According to r2SCAN+rVV10//rev-vdW-DF2, solid C10H20ClN2Sb (SMILES CC(C)(C)[N]1C=C[N](C(C)(C)C)[Sb]1[Cl]) (molecular crystal, space group Pbca, 8 formula units per primitive cell) (remark: the same calculation in rev-vdW-DF2 missed its lab check on differences between like compounds; melting and decomposition are ignored; the crystal's bond lengths may be wrong, to judge by measurements; the molecule's bonding changes as it leaves the crystal) has a vapour pressure at 25 °C expressed as log₁₀(p/Pa) of -3.5, a vapour pressure at 100 °C expressed as log₁₀(p/Pa) of 0.4, a vapour pressure at 150 °C expressed as log₁₀(p/Pa) of 2.2, a vapour pressure at 200 °C expressed as log₁₀(p/Pa) of 3.7 and a temperature giving 1 Torr saturation vapor pressure over the solid of 420 K.

According to PBE0-D4//rev-vdW-DF2, solid Os(C17H29)(CO)2H (C17H29 has SMILES CC(C)c1c[c-](C(C)C)c(C(C)C)c1C(C)C) (molecular crystal, space group C2/c, 4 formula units per primitive cell, hypothetical packing copied from the Ru analogue, an ordered model of a disordered crystal) (remark: the same calculation in rev-vdW-DF2 missed its lab check on differences between like compounds; melting and decomposition are ignored; this method overstates metal-organics' vapor pressures, on average over tenfold) has a vapour pressure at 25 °C expressed as log₁₀(p/Pa) of 0.2, a vapour pressure at 75 °C expressed as log₁₀(p/Pa) of 2.7, a vapour pressure at 125 °C expressed as log₁₀(p/Pa) of 4.5, a vapour pressure at 175 °C expressed as log₁₀(p/Pa) of 5.9 and a temperature giving 1 Torr saturation vapor pressure over the solid of 336 K.